Relaxed structures from a DFT study of interstitial Zr at the Frank partial of vacancy type in Si (Fd-3m)

They can include metastable forms and reference structures, such as a clean host or a free molecule. Learned potentials proposed many of the starting structures, and made any amorphous part.

The defect in the dipole's cell (Si616Zr, charge +1, net moment 1 μB), relaxed in r2SCAN:
617
Lattice="21.269 -20.057 -2.2998 19.0102 20.057 1.6686 0 0 15.3992" pbc="T T T"
Si 31.869 -7.085 -0.554
Si 34.048 -6.089 -0.586
Si 34.07 -3.703 -0.607
Si 29.575 -3.354 -0.606
Si 36.287 -2.798 -0.611
Si 22.992 -13.39 -0.357
Si 23.021 -11.041 -0.365
Si 29.715 -10.612 -0.448
Si 25.249 -10.18 -0.396
Si 25.275 -7.827 -0.399
Si 20.741 -7.295 -0.359
Si 27.467 -6.857 -0.441
Si 20.729 -4.99 -0.358
Si 27.468 -4.498 -0.429
Si 22.93 -4.222 -0.367
Si 18.604 -1.134 -0.377
Si 18.434 -17.28 -0.322
Si 20.707 -16.525 -0.337
Si 20.736 -14.176 -0.334
Si 16.199 -13.291 -0.289
Si 16.208 -10.933 -0.286
Si 18.489 -10.329 -0.325
Si 18.502 -8.012 -0.336
Si 14.023 -6.867 -0.291
Si 14.04 -4.535 -0.33
Si 16.346 -4.164 -0.348
Si 22.749 -1.943 -0.301
Zr 29.475 1.479 -0.289
Si 11.761 -9.689 -0.183
Si 11.731 -7.304 -0.157
Si 24.864 -1.138 -0.223
Si 24.69 1.126 -0.184
Si 7.354 -6.033 -0.078
Si 26.915 1.474 -0.14
Si 7.39 -3.62 -0.039
Si 9.662 -2.877 -0.045
Si 2.818 -0.378 0.049
Si 0.571 0.393 0.029
Si 7.312 0.442 0.133
Si 9.548 -0.345 0.242
Si 30.861 -0.037 1.21
Si 32.96 -2.96 1.333
Si 13.185 -1.363 1.27
Si 33.117 -0.547 1.268
Si 39.704 -0.38 1.315
Si 37.457 0.391 1.298
Si 30.732 -6.37 1.381
Si 30.751 -3.949 1.359
Si 15.464 -1.136 1.425
Si 32.889 3.711 1.406
Si 32.94 6.118 1.43
Si 26.368 -13.264 1.539
Si 26.394 -10.891 1.525
Si 28.579 -9.902 1.485
Si 28.614 -7.517 1.479
Si 24.131 -7.136 1.535
Si 24.136 -4.803 1.546
Si 26.33 -3.847 1.52
Si 15.437 1.128 1.523
Si 30.566 3.267 1.488
Si 28.535 7.435 1.529
Si 28.511 9.807 1.534
Si 21.858 -17.287 1.586
Si 24.116 -16.49 1.574
Si 17.319 -14.118 1.626
Si 24.138 -14.129 1.565
Si 19.596 -13.42 1.597
Si 19.625 -11.079 1.595
Si 21.879 -10.314 1.566
Si 15.117 -10.073 1.647
Si 21.902 -7.979 1.561
Si 15.113 -7.732 1.629
Si 17.403 -7.232 1.592
Si 17.424 -4.936 1.578
Si 19.642 -4.222 1.57
Si 12.968 -3.647 1.594
Si 19.614 -1.917 1.558
Si 26.18 -1.53 1.648
Si 21.757 -1.144 1.618
Si 17.544 1.95 1.594
Si 23.948 4.207 1.644
Si 26.249 4.599 1.648
Si 26.259 6.937 1.609
Si 21.798 10.366 1.649
Si 24.077 10.995 1.617
Si 24.092 13.355 1.628
Si 12.844 -10.615 1.723
Si 21.703 1.157 1.664
Si 17.361 4.227 1.672
Si 12.776 4.414 1.736
Si 19.559 5.009 1.661
Si 19.548 7.315 1.671
Si 14.993 7.798 1.711
Si 21.784 8.048 1.65
Si 15.027 10.156 1.715
Si 17.251 11.039 1.686
Si 17.282 13.391 1.687
Si 19.535 14.188 1.666
Si 19.564 16.538 1.675
Si 21.836 17.296 1.666
Si 8.409 -6.967 1.833
Si 10.658 -6.353 1.793
Si 10.663 -3.937 1.839
Si 23.845 1.937 1.775
Si 12.804 6.789 1.752
Si 10.57 10.573 1.768
Si 3.976 -3.545 1.915
Si 6.245 -2.792 1.903
Si 27.894 0.137 1.876
Si 3.992 2.802 1.949
Si 10.693 3.142 1.932
Si 6.229 3.658 1.937
Si 6.239 6.05 1.91
Si 8.419 7.044 1.877
Si 6.194 -0.382 2.033
Si 3.957 0.41 1.985
Si 10.566 0.679 2.224
Si 29.735 -0.874 3.057
Si 12.608 -0.117 3.137
Si 36.293 -2.799 3.245
Si 36.353 -0.402 3.23
Si 34.129 0.392 3.207
Si 31.871 -7.088 3.309
Si 34.05 -6.087 3.281
Si 34.072 -3.7 3.273
Si 29.586 -3.282 3.299
Si 34.03 2.818 3.293
Si 36.3 3.57 3.278
Si 29.716 -10.612 3.406
Si 27.469 -6.834 3.415
Si 27.488 -4.469 3.432
Si 16.459 -1.898 3.371
Si 14.227 1.583 3.441
Si 29.586 4.144 3.438
Si 29.611 6.516 3.448
Si 31.875 7.059 3.368
Si 18.439 -17.277 3.529
Si 20.71 -16.523 3.515
Si 20.739 -14.174 3.517
Si 22.994 -13.387 3.493
Si 23.024 -11.037 3.486
Si 18.483 -10.335 3.524
Si 25.252 -10.174 3.456
Si 18.502 -8.016 3.513
Si 25.282 -7.819 3.454
Si 20.743 -7.293 3.49
Si 20.738 -4.985 3.49
Si 14.039 -4.537 3.52
Si 16.345 -4.165 3.502
Si 22.941 -4.209 3.477
Si 22.81 -1.925 3.522
Si 18.601 -1.135 3.472
Si 18.551 1.164 3.52
Si 25.17 7.792 3.543
Si 25.168 10.136 3.534
Si 27.436 10.711 3.479
Si 16.186 -13.315 3.558
Si 16.2 -10.951 3.562
Si 14.022 -6.869 3.559
Si 24.934 -1.108 3.566
Si 20.692 1.94 3.58
Si 27.313 3.7 3.569
Si 13.976 3.865 3.635
Si 20.655 4.246 3.579
Si 16.165 4.817 3.608
Si 22.871 4.971 3.575
Si 16.161 7.143 3.628
Si 22.885 7.27 3.571
Si 18.385 7.996 3.601
Si 18.403 10.328 3.606
Si 13.886 10.869 3.649
Si 20.654 11.104 3.58
Si 13.917 13.242 3.644
Si 20.681 13.442 3.586
Si 16.138 14.13 3.616
Si 22.956 14.15 3.561
Si 16.161 16.494 3.614
Si 18.415 17.3 3.604
Si 11.76 -9.693 3.666
Si 11.732 -7.308 3.692
Si 24.925 1.157 3.669
Si 11.668 7.479 3.69
Si 11.707 9.865 3.689
Si 7.353 -6.032 3.773
Si 7.39 -3.619 3.812
Si 9.661 -2.876 3.805
Si 27.22 1.381 3.757
Si 9.56 6.315 3.801
Si 2.819 -0.377 3.899
Si 0.572 0.393 3.88
Si 7.365 2.876 3.865
Si 9.548 3.888 3.851
Si 7.311 0.443 3.984
Si 9.547 -0.344 4.093
Si 30.761 0.343 4.94
Si 13.183 -1.363 5.119
Si 32.986 -0.448 5.081
Si 30.735 -6.369 5.243
Si 30.758 -3.954 5.214
Si 32.921 -2.893 5.176
Si 39.716 -0.38 5.174
Si 37.477 0.395 5.161
Si 30.613 2.927 5.231
Si 32.886 3.659 5.233
Si 28.578 -9.896 5.337
Si 28.615 -7.51 5.331
Si 15.461 -1.137 5.273
Si 32.921 6.086 5.27
Si 21.858 -17.286 5.438
Si 24.117 -16.489 5.426
Si 24.139 -14.127 5.416
Si 19.594 -13.422 5.446
Si 26.368 -13.262 5.39
Si 19.622 -11.083 5.444
Si 26.396 -10.887 5.376
Si 21.876 -10.316 5.415
Si 21.897 -7.984 5.411
Si 17.4 -7.237 5.44
Si 24.124 -7.141 5.385
Si 17.423 -4.94 5.426
Si 24.124 -4.812 5.397
Si 19.643 -4.224 5.416
Si 26.312 -3.865 5.376
Si 12.967 -3.648 5.443
Si 19.634 -1.919 5.393
Si 21.782 -1.149 5.441
Si 15.436 1.127 5.369
Si 17.543 1.949 5.438
Si 28.538 7.424 5.38
Si 28.512 9.795 5.393
Si 17.316 -14.122 5.475
Si 15.109 -10.087 5.494
Si 15.109 -7.742 5.477
Si 26.097 -1.569 5.521
Si 21.737 1.152 5.493
Si 17.361 4.227 5.52
Si 23.947 4.191 5.498
Si 26.243 4.585 5.487
Si 19.559 5.009 5.508
Si 26.262 6.922 5.458
Si 19.547 7.315 5.52
Si 21.783 8.047 5.499
Si 21.798 10.365 5.498
Si 17.251 11.039 5.536
Si 24.076 10.993 5.466
Si 17.282 13.391 5.538
Si 24.092 13.354 5.477
Si 19.535 14.189 5.516
Si 19.564 16.539 5.526
Si 21.836 17.297 5.516
Si 12.835 -10.634 5.569
Si 10.657 -6.355 5.641
Si 23.888 1.914 5.57
Si 12.776 4.414 5.586
Si 12.804 6.789 5.602
Si 14.993 7.798 5.562
Si 15.027 10.156 5.568
Si 10.571 10.571 5.624
Si 8.408 -6.968 5.684
Si 10.663 -3.938 5.688
Si 8.419 7.043 5.729
Si 3.975 -3.543 5.765
Si 6.244 -2.789 5.752
Si 27.715 0.141 5.793
Si 3.954 0.411 5.838
Si 3.991 2.802 5.8
Si 10.694 3.142 5.782
Si 6.228 3.658 5.788
Si 6.239 6.05 5.762
Si 6.193 -0.38 5.884
Si 10.567 0.68 6.073
Si 29.716 -0.678 6.8
Si 12.609 -0.117 6.987
Si 34.089 0.399 7.028
Si 34.043 -6.065 7.123
Si 34.055 -3.667 7.105
Si 29.593 -3.157 7.098
Si 36.285 -2.794 7.091
Si 36.324 -0.399 7.065
Si 34.025 2.817 7.142
Si 36.296 3.569 7.127
Si 31.874 -7.087 7.161
Si 16.466 -1.899 7.213
Si 29.62 3.989 7.209
Si 31.866 7.033 7.211
Si 22.994 -13.385 7.343
Si 23.025 -11.034 7.336
Si 29.716 -10.61 7.255
Si 25.255 -10.165 7.305
Si 25.288 -7.806 7.302
Si 20.736 -7.299 7.339
Si 27.48 -6.806 7.264
Si 20.728 -4.993 7.34
Si 27.512 -4.428 7.274
Si 16.345 -4.166 7.349
Si 22.928 -4.219 7.328
Si 18.61 -1.137 7.307
Si 14.227 1.582 7.288
Si 29.621 6.416 7.251
Si 27.435 10.708 7.326
Si 18.43 -17.278 7.379
Si 20.706 -16.524 7.365
Si 20.737 -14.174 7.367
Si 16.182 -13.319 7.407
Si 16.196 -10.956 7.411
Si 18.479 -10.34 7.373
Si 18.496 -8.022 7.362
Si 14.019 -6.873 7.406
Si 14.038 -4.54 7.368
Si 22.763 -1.938 7.38
Si 24.872 -1.117 7.437
Si 18.56 1.162 7.357
Si 20.703 1.936 7.405
Si 27.317 3.686 7.407
Si 20.652 4.242 7.427
Si 22.864 4.967 7.419
Si 22.885 7.266 7.417
Si 25.169 7.787 7.385
Si 18.384 7.996 7.449
Si 25.168 10.133 7.382
Si 20.653 11.104 7.428
Si 20.681 13.442 7.435
Si 22.955 14.152 7.409
Si 11.758 -9.702 7.51
Si 11.729 -7.314 7.539
Si 24.847 1.149 7.531
Si 13.978 3.864 7.484
Si 16.167 4.816 7.457
Si 16.161 7.142 7.477
Si 11.669 7.477 7.542
Si 11.709 9.863 7.543
Si 18.403 10.328 7.455
Si 13.888 10.866 7.503
Si 13.92 13.239 7.501
Si 16.14 14.129 7.469
Si 16.164 16.493 7.468
Si 18.418 17.3 7.457
Si 7.352 -6.025 7.617
Si 7.389 -3.615 7.659
Si 9.662 -2.875 7.653
Si 0.574 0.394 7.738
Si 27.123 1.389 7.664
Si 7.365 2.875 7.716
Si 9.549 3.887 7.701
Si 9.561 6.314 7.652
Si 2.821 -0.378 7.755
Si 7.312 0.442 7.834
Si 9.548 -0.344 7.942
Si 30.728 0.358 8.791
Si 32.961 -0.435 8.92
Si 30.736 -3.904 9.029
Si 32.912 -2.877 9.023
Si 13.191 -1.363 8.967
Si 39.697 -0.379 9.021
Si 37.446 0.393 9.006
Si 30.724 -6.339 9.074
Si 15.471 -1.137 9.119
Si 30.614 2.911 9.097
Si 32.882 3.657 9.085
Si 32.917 6.079 9.119
Si 26.368 -13.261 9.238
Si 26.396 -10.885 9.224
Si 28.577 -9.891 9.184
Si 28.616 -7.502 9.176
Si 24.122 -7.143 9.233
Si 24.12 -4.816 9.243
Si 26.31 -3.87 9.218
Si 19.607 -1.922 9.247
Si 15.439 1.128 9.213
Si 28.545 7.379 9.191
Si 28.516 9.767 9.223
Si 21.855 -17.287 9.287
Si 24.115 -16.489 9.275
Si 17.312 -14.125 9.324
Si 24.138 -14.127 9.264
Si 19.591 -13.424 9.296
Si 19.619 -11.085 9.293
Si 21.874 -10.318 9.264
Si 15.107 -10.088 9.343
Si 21.894 -7.986 9.259
Si 15.106 -7.743 9.326
Si 17.396 -7.24 9.289
Si 17.417 -4.943 9.275
Si 19.635 -4.227 9.266
Si 12.969 -3.647 9.291
Si 21.748 -1.15 9.296
Si 21.691 1.149 9.346
Si 17.547 1.948 9.277
Si 23.941 4.193 9.343
Si 26.241 4.584 9.322
Si 26.259 6.919 9.302
Si 21.781 8.046 9.343
Si 21.797 10.365 9.346
Si 24.074 10.997 9.31
Si 24.091 13.357 9.324
Si 12.832 -10.633 9.417
Si 26.066 -1.58 9.373
Si 23.829 1.921 9.424
Si 17.363 4.224 9.37
Si 12.778 4.41 9.435
Si 19.56 5.007 9.356
Si 19.546 7.314 9.367
Si 14.995 7.795 9.413
Si 15.03 10.152 9.419
Si 17.253 11.038 9.387
Si 17.285 13.39 9.389
Si 19.536 14.188 9.367
Si 19.565 16.538 9.378
Si 21.836 17.297 9.367
Si 8.409 -6.964 9.521
Si 10.658 -6.353 9.488
Si 10.664 -3.937 9.536
Si 12.807 6.784 9.452
Si 10.572 10.572 9.476
Si 3.977 -3.545 9.615
Si 6.246 -2.791 9.603
Si 27.678 0.127 9.647
Si 10.695 3.139 9.631
Si 6.229 3.658 9.638
Si 6.239 6.05 9.612
Si 8.419 7.045 9.579
Si 6.196 -0.382 9.735
Si 3.959 0.411 9.688
Si 3.992 2.802 9.65
Si 10.571 0.678 9.923
Si 29.683 -0.69 10.639
Si 12.616 -0.117 10.835
Si 34.051 -3.67 10.946
Si 29.586 -3.165 10.946
Si 36.28 -2.795 10.941
Si 36.299 -0.399 10.92
Si 34.051 0.393 10.888
Si 31.874 -7.089 10.984
Si 34.043 -6.067 10.966
Si 34.015 2.813 10.996
Si 36.29 3.566 10.982
Si 29.717 -10.613 11.098
Si 25.286 -7.808 11.15
Si 27.478 -6.811 11.111
Si 27.506 -4.433 11.119
Si 16.462 -1.897 11.068
Si 14.236 1.581 11.138
Si 29.592 4.015 11.053
Si 29.614 6.435 11.094
Si 31.865 7.033 11.057
Si 18.427 -17.278 11.232
Si 20.703 -16.524 11.216
Si 20.737 -14.174 11.216
Si 22.994 -13.386 11.192
Si 23.024 -11.035 11.184
Si 18.479 -10.34 11.223
Si 25.254 -10.167 11.154
Si 18.494 -8.021 11.211
Si 20.734 -7.301 11.188
Si 20.724 -4.995 11.189
Si 14.039 -4.536 11.218
Si 16.345 -4.165 11.2
Si 22.924 -4.223 11.175
Si 22.733 -1.945 11.231
Si 18.605 -1.135 11.168
Si 18.536 1.163 11.211
Si 25.164 7.801 11.222
Si 25.166 10.143 11.224
Si 27.434 10.715 11.151
Si 16.186 -13.314 11.258
Si 16.196 -10.95 11.26
Si 14.022 -6.868 11.256
Si 24.836 -1.119 11.279
Si 20.672 1.941 11.257
Si 27.297 3.691 11.251
Si 13.979 3.862 11.335
Si 20.653 4.247 11.278
Si 16.167 4.812 11.306
Si 22.869 4.973 11.269
Si 16.164 7.138 11.327
Si 22.882 7.272 11.264
Si 18.386 7.993 11.3
Si 18.405 10.326 11.305
Si 13.887 10.871 11.347
Si 20.655 11.103 11.278
Si 13.917 13.248 11.341
Si 20.683 13.441 11.285
Si 16.139 14.132 11.317
Si 22.957 14.15 11.26
Si 16.158 16.496 11.315
Si 18.413 17.3 11.305
Si 11.76 -9.691 11.357
Si 11.731 -7.306 11.388
Si 24.799 1.146 11.369
Si 11.672 7.472 11.39
Si 11.714 9.856 11.387
Si 7.355 -6.034 11.467
Si 7.391 -3.621 11.509
Si 9.663 -2.877 11.503
Si 27.067 1.396 11.484
Si 9.55 3.885 11.55
Si 9.562 6.312 11.5
Si 2.818 -0.378 11.6
Si 0.571 0.394 11.58
Si 7.366 2.875 11.565
Si 7.315 0.442 11.684
Si 9.55 -0.345 11.792
Si 30.685 0.232 12.658
Si 13.187 -1.362 12.819
Si 32.947 -0.469 12.799
Si 37.454 0.393 12.847
Si 30.735 -6.377 12.909
Si 30.751 -3.96 12.853
Si 32.919 -2.912 12.882
Si 39.702 -0.38 12.864
Si 32.893 3.669 12.946
Si 28.579 -9.902 13.029
Si 28.616 -7.517 13.018
Si 15.466 -1.137 12.974
Si 30.589 3.062 12.982
Si 32.917 6.096 12.97
Si 28.527 7.445 13.006
Si 21.858 -17.287 13.135
Si 24.116 -16.49 13.123
Si 24.138 -14.129 13.113
Si 19.592 -13.423 13.145
Si 26.368 -13.264 13.087
Si 19.62 -11.084 13.143
Si 26.394 -10.89 13.072
Si 21.875 -10.319 13.114
Si 21.893 -7.986 13.109
Si 17.403 -7.232 13.14
Si 24.12 -7.147 13.082
Si 17.422 -4.936 13.126
Si 24.113 -4.819 13.093
Si 19.641 -4.223 13.118
Si 26.306 -3.881 13.064
Si 12.969 -3.647 13.142
Si 19.615 -1.917 13.106
Si 15.439 1.127 13.072
Si 17.547 1.948 13.141
Si 26.251 6.955 13.142
Si 28.507 9.814 13.059
Si 17.313 -14.121 13.177
Si 15.119 -10.072 13.194
Si 15.112 -7.73 13.176
Si 25.999 -1.597 13.224
Si 21.759 -1.145 13.162
Si 21.665 1.156 13.195
Si 17.361 4.225 13.221
Si 23.948 4.213 13.2
Si 26.249 4.623 13.158
Si 19.558 5.008 13.207
Si 19.548 7.314 13.22
Si 21.783 8.048 13.196
Si 21.798 10.366 13.197
Si 17.253 11.038 13.235
Si 24.077 10.995 13.162
Si 17.284 13.39 13.236
Si 24.093 13.355 13.176
Si 19.536 14.188 13.215
Si 19.565 16.538 13.225
Si 21.836 17.296 13.215
Si 12.843 -10.605 13.269
Si 10.658 -6.354 13.34
Si 23.795 1.943 13.254
Si 12.778 4.41 13.285
Si 12.806 6.785 13.302
Si 14.995 7.795 13.259
Si 15.029 10.153 13.264
Si 10.573 10.57 13.312
Si 8.41 -6.967 13.378
Si 10.664 -3.937 13.387
Si 27.616 0.097 13.41
Si 8.42 7.043 13.425
Si 3.976 -3.545 13.464
Si 6.246 -2.793 13.452
Si 3.957 0.41 13.535
Si 3.992 2.801 13.498
Si 10.695 3.14 13.481
Si 6.229 3.658 13.486
Si 6.239 6.049 13.459
Si 6.195 -0.383 13.582
Si 10.569 0.678 13.773
Si 29.558 -1.006 14.332
Si 12.611 -0.117 14.687
Si 34.078 0.389 14.733
Si 36.319 -0.4 14.758
Si 36.283 3.567 14.835
Si 16.461 -1.896 14.92
Si 34.005 2.815 14.866
Si 29.604 6.621 14.932
Si 31.89 7.066 14.914
Si 14.23 1.581 14.992
Si 29.64 4.278 14.963
Si 27.435 10.71 15.016
Si 18.549 1.165 15.073
Si 20.689 1.943 15.129
Si 27.315 3.778 15.089
Si 20.65 4.248 15.129
Si 22.864 4.977 15.123
Si 22.884 7.275 15.119
Si 25.17 7.797 15.086
Si 25.166 10.14 15.081
Si 20.655 11.103 15.129
Si 20.682 13.441 15.135
Si 22.957 14.15 15.11
Si 13.978 3.864 15.186
Si 16.166 4.816 15.157
Si 16.162 7.142 15.177
Si 11.669 7.478 15.238
Si 18.386 7.995 15.15
Si 11.708 9.865 15.234
Si 18.404 10.327 15.155
Si 13.887 10.867 15.193
Si 13.917 13.241 15.183
Si 16.138 14.129 15.164
Si 16.16 16.494 15.161
Si 18.415 17.299 15.152
Si 9.561 6.314 15.349
Si 7.365 2.875 15.414
Si 9.549 3.886 15.399
